Computed values

Ca$_{3}$NSb (P6$_{3}$/mmc)
functional: HSE06
calculated band gap E$_{g}$: 1.28 eV

TlKRb$_{2}$Br$_{4}$ (P2/m)
functional: r2SCAN
remark: doubtful: two programs disagree under PBEsol
direction-averaged hole mass m$_{h}$ (harmonic mean): 1.514 mₑ